Calculated properties

* ZnCdC2O6 (space group R-3, No. 148): DFT (r2SCAN) (remark: doubtful: it includes the strain energy of another functional's geometry) ΔE_mix vs. R-3c CdCO3 and R-3c ZnCO3 -1.348 meV per atom